DFT results

r2SCAN meta-GGA gives Si (Fd-3m) with O on 3.12% of the Si sites (1.5×10²¹ cm⁻³) (periodic array of neutral dopants, at the undoped r2SCAN lattice, site symmetry mm2, no spin-orbit coupling) (remark: not checked against measurements; the host is distorted throughout the cell) a doping shift ΔEv of the lowest-energy component of the split VB edge of -0.320 eV, a spectral weight of the lowest sublevel of the split valence band edge of 41 %, a valence band edge shift due to doping (second split component from the bottom) of 0.123 eV, a spectral weight of the second-lowest VBM-derived level of 28 %, a shift on doping of the third-lowest level of the split valence band edge of 0.964 eV and a spectral weight of the third-lowest level into which the valence band edge splits of 14 %. ωB97M-V//r²SCAN+rVV10 gives the ligand transfer F* + NbCl5 → Cl* + NbFCl4, which hands Cl to a top Ga atom (originally bonded to 5 F) on GaF3(01-12) at its fivefold site (2.01 nm² cell) (remark: not checked against measurements) a binding energy of the reactant on the surface before reaction (negative if bound) of -1.80 eV. HSE06 hybrid DFT gives the Ga_Zr–C_O complex in monoclinic zirconia (space group P21/c) (charge 0, spin 1/2, on the O site with 3 Zr at a mean 2.09 Å, about C1 symmetry, nucleus: Zr with 7 O at 2.05 to 2.30 Å and 1 C at 2.76 Å, 2.76 Å from the atom with the most spin) (remark: this charge is never the stable one; the isotropic part is numerically unsure by about 3 MHz; the isotropic part lacks core polarization) an isotropic hyperfine parameter a for zirconium-91 of 11.7 MHz. rev-vdW-DF2 on r²SCAN+rVV10 geometries gives one triplet O2 molecule in a-GeO2 (at one cell's lowest site, centred 3.15 Å from the nearest atom of the undisturbed glass, closest contact O to O 3.05 Å) (remark: not checked against measurements; a learned potential made the glass; the search can miss sites where the gas takes an electron or reacts) a binding energy of the dissolved species in the host (free gas as zero, negative if bound) of -0.27 eV. PBE0-D3(BJ)//ωB97X-D3(BJ) predicts that the reactant complex of the gas-phase oxidative addition IrCp + CH3CH2I → Ir(C2H5)CpI (triplet) (remark: not checked against measurements; strong spin-orbit coupling is left out) has an enthalpy change from the free reactants at 298 K of -155.0 kJ/mol. rev-vdW-DF2 on r²SCAN+rVV10 geometries gives the reaction B-N + H2S → B-SH + H-N of one molecule with one B-N bond in a-BN (sp²) (at one 1.42 Å bond picked as typical, with the attacked B bonded to 3 N, and the leaving N to 3 B at angles of 102° and 115° to the bond) (remark: barely checked against measurements; the glass is a bond-switching model; probably about 0.2 eV too low, to judge by coupled cluster on molecules; the attacked bond doesn't fully break) a TS energy (relative to the isolated molecule and bare glass) of 1.70 eV and an activation energy Ea from the lowest-energy pre-reaction state at the bond of 1.65 eV. RPBE//r²SCAN+rVV10 predicts that the etch step (*Si)SiCl3 → *SiCl + SiCl2(g) (SiCl2 leaving; once the site has reacted with 2 HCl) on Si(110) surface with each topmost Si atom bonded to one H atom (1.25 nm² cell) (remark: r2SCAN+rVV10 missed its lab check on barriers; a higher saddle may lie on the way; a lower path may exist; may include the relief of strain in an etched pit; other bonds change too) has a reverse barrier from the adsorbed products of 2.28 eV. optB88-vdW//rev-vdW-DF2 predicts that RuF5 adsorbed on Ru/Si-terminated CsCl-type RuSi(110) precovered with 7.2 CH3 per nm² (0.97 nm² cell) (remark: the same calculation in rev-vdW-DF2 missed its lab check on clean surfaces; the surface itself rearranges; the layer rearranges into a higher form than its reference, and a lower one may exist) has an E_ads (negative if bound) of -2.96 eV. r²SCAN+rVV10 gives the band of the rock of CH3 bonded to N (mixed with the rock of CH3 bonded to C; the lower in wavenumber of 2 such; 4 modes per cell) at the reacting site after the step Hf(NEtMe)4 → Hf(NEtMe)3* + NEtMe* on pristine Ge(100) in the p(2×2) asymmetric-dimer structure (1.3 nm² cell) (remark: the product may have lower forms) a weight of the assigned motion in the band of 53 %. r²SCAN+rVV10 gives monoclinic HfO2, space group P21/c, with Sr on 3.12% and W on 3.12% of cation sites (stress-free, one quasi-random Hf30SrWO64 cell) an effective CN of Sr of 6.8, an average bond distance of Sr to its bonded neighbors of 2.363 Å, an effective CN of Hf of 6.7, an average bond distance of Hf to its bonded neighbors of 2.126 Å, an effective CN of W of 6.3 and an average bond distance of W to its bonded neighbors of 1.974 Å. HSE06 hybrid DFT predicts that the V_As–S_As complex in ZB gallium arsenide (net spin 0 μB at charge +2 and 1 μB at charge +1) (remark: one charge is never the lowest (negative U); the pair isn't bound at some charges) has a (2+/1+) level relative to the valence band maximum of 0.57 eV and a (2+/1+) level's depth below the conduction band minimum of 0.78 eV. r2SCAN meta-GGA predicts that a Ga atom (bonded to 5 O; to 4 O without the defect; 2.32 Å from the defect) at interstitial H (charge +1; as a hydroxyl; nearest metals Ga at 2.3 Å, Ga at 2.3 Å, Ga at 2.5 Å, Ga at 3.3 Å and Ga at 3.3 Å) in gallium zinc oxide (amorphous, 5 Ga per 1 Zn) (remark: not checked against measurements; a learned potential made the glass; without the cell's charged background, about 0.2 eV higher per unit of positive charge; with the core hole its sign may differ) has an initial-state Ga 1s core-level binding energy shift relative to the Ga average in the defect-free film of 0.18 eV and an initial-state Ga 1s core-level binding energy shift relative to the same atom in the defect-free structure of 0.36 eV.